BaNbRhO₆ [P312], (11-20) facet, d_slab = 5.3 Å by PBEsol -> surface energy 0.62 J/m²
GaAlN₂ [Pna2₁], (1 0 0) facet, d_slab = 8.2 Å by PET-OMAD-S (machine-learned potential) -> surface energy 1.96 J/m²
D019 La₃Al, (0001) facet, d_slab = 13.4 Å by r2SCAN -> surface energy 0.85 J/m²
Sc₂TiRh₃ [P4/mmm], (1 1 0) facet, d_slab = 8.8 Å by r2SCAN -> surface energy 1.68 J/m²
TiRuFeAl [F-43m], (1 1 0) facet, d_slab = 8.4 Å by BEEF-vdW (remark: doubtful: it includes the strain energy of another functional's geometry) -> surface energy 2.37 J/m²
Au₉Sn [C2/m], (0 1 0) facet, d_slab = 4.2 Å by r2SCAN -> surface energy 0.93 J/m²
YTlSeTe [P-6m2], (11-20) facet, d_slab = 10.5 Å by WC (remark: doubtful: it includes the strain energy of another functional's geometry) -> surface energy 0.53 J/m²
Al₃B₂As₅ [Imm2], (1 0 0) facet, d_slab = 5.6 Å by PBEsol -> surface energy 0.88 J/m²